Calculated properties

LDA gives a 2D sheet of HfSnS2Se2 (+1.5% in-plane biaxial strain) an electronic density of states near the Fermi level (within about 0.2 eV) of 0.191 states/eV per atom, a total energy per atom referenced to zero strain of 4.371 meV per atom and an average in-plane stress σ2D (+ tensile, − compressive) of 1.172 N/m.